Calculated properties

Calculations on the point defect Ni_{Sb} (3-fold site) in AsS2Sb2 (C2/m) (1 of 12 replaced) with PBEsol+DMFT yield a maximum dynamically screened moment of a d shell in the paramagnetic state of 0.088 μB and a maximum equal-time d-shell moment of 0.832 μB.
Calculations on As4FeMn8Ni3 (P-43m) with PBEsol+DMFT yield a maximum dynamically screened moment of a d shell in the paramagnetic state of 3.007 μB and a maximum equal-time d-shell moment of 3.264 μB.
Calculations on the point defect P_{N} in CCrNNb (P4/mmm) (1 of 8 replaced) with PBEsol+DMFT yield a maximum dynamically screened moment of a d shell in the paramagnetic state of 2.659 μB and a maximum equal-time d-shell moment of 3.031 μB.
Calculations on the point defect V_{Al}^{0} (site 2 of 10) in Al5Co (P3m1) (48-atom supercell) with PBEsol+DMFT yield a maximum dynamically screened moment of a d shell in the paramagnetic state of 0.407 μB and a maximum equal-time d-shell moment of 1.436 μB.
With PBEsol+DMFT, we obtain for the (1 1 0) surface of FePtSc2 (P4/mmm) (9.0 Å slab) a maximum dynamically screened moment of a d shell in the paramagnetic state of 1.824 μB, a maximum equal-time d-shell moment of 2.308 μB and a quasiparticle mass enhancement 1/Z of 2.698.
With PBEsol+DMFT, we obtain for Ba3FeN3 (P63/m) a maximum dynamically screened moment of a d shell in the paramagnetic state of 1.954 μB and a maximum equal-time d-shell moment of 2.380 μB.
With PBEsol+DMFT, we obtain for the point defect V_{Sb}^{0} (next to 2 Fe and 8 Ti) in FeSb5Ti10 (C2) (32-atom supercell) a maximum dynamically screened moment of a d shell in the paramagnetic state of 0.339 μB and a maximum equal-time d-shell moment of 1.844 μB.
With PBEsol+DMFT, we obtain for Mn3Ge (I4/mmm) a maximum dynamically screened moment of a d shell in the paramagnetic state of 2.086 μB and a maximum equal-time d-shell moment of 2.682 μB.
With PBEsol+DMFT, we obtain for the point defect Ga_{Mn} in Cu2MnS4Zr (Fmm2) (1 of 4 replaced) a maximum dynamically screened moment of a d shell in the paramagnetic state of 4.652 μB and a maximum equal-time d-shell moment of 4.691 μB.
Calculations on Fe6Ge2Mn3Si (Immm) with PBEsol+DMFT yield a maximum dynamically screened moment of a d shell in the paramagnetic state of 2.770 μB and a maximum equal-time d-shell moment of 3.090 μB.
Calculations on the point defect Bi_{Mo} in HfMoO4 (I41/amd) (1 of 4 replaced) with PBEsol+DMFT yield a maximum dynamically screened moment of a d shell in the paramagnetic state of 1.846 μB and a maximum equal-time d-shell moment of 2.206 μB.
Calculations on the (1 0 0) surface of AlNi5Pt6 (C2/m) (12.9 Å slab) with PBEsol+DMFT yield a maximum dynamically screened moment of a d shell in the paramagnetic state of 0.527 μB, a maximum equal-time d-shell moment of 1.069 μB and a quasiparticle mass enhancement 1/Z of 2.006.
Calculations on the point defect Cu_{Cd} (site 2 of 6) in ordered CdS0.875Se0.125 (Pmm2) (1 of 16 replaced) with PBEsol+DMFT yield a maximum dynamically screened moment of a d shell in the paramagnetic state of 0.007 μB and a maximum equal-time d-shell moment of 0.191 μB.
With PBEsol+DMFT, we obtain for the (001) surface of CoNi5 (P2/m) (6.0 Å film) a maximum dynamically screened moment of a d shell in the paramagnetic state of 1.251 μB, a maximum equal-time d-shell moment of 1.738 μB and a quasiparticle mass enhancement 1/Z of 3.040.
Calculations on the point defect P_{N} in NNi2W3 (P4132) (1 of 4 replaced) with PBEsol+DMFT yield a maximum dynamically screened moment of a d shell in the paramagnetic state of 0.087 μB and a maximum equal-time d-shell moment of 1.068 μB.
With PBEsol+DMFT, we obtain for the point defect Cu_{Zn} in Cd2S3SeZn2 (Fmm2) (Cu doping level: 10%) a maximum dynamically screened moment of a d shell in the paramagnetic state of 0.009 μB and a maximum equal-time d-shell moment of 0.193 μB.